r2SCAN+rVV10 gives Ba7 In2 N2 Sb1 (Cmmm) a Bader volume averaged over Ba sites of 29.6 Å^3, a Bader volume averaged over In sites of 48.2 Å^3, a Bader volume averaged over Sb sites of 58.5 Å^3 and a Bader volume averaged over N sites of 19.2 Å^3.